hydroxylated m-HfO2(-111) with terminal and bridging OH coverages of 2.3 and 2.3 nm⁻², Hf atom (in Br2HHfO; bonded to O and 2 Br, and to 3 O of the surface) of the adsorbed product of the step O-HfBr3* + H2O → O-HfBr2(OH)* + HBr (earlier: HfBr4 binds at O-H and loses Br as HBr), coverage 0.76 per nm²
functional: HSE06 ΔSCF on r2SCAN+rVV10 geometries
remark: its lab check passed, but had no case like this; its calibration, in a metal, may not carry over; the product may have lower forms; less sure for a transition metal in a compound
core-level Hf 4f7/2 binding energy (from the vacuum level of the adsorbate-free surface, calibrated to one measured line): 21.81 eV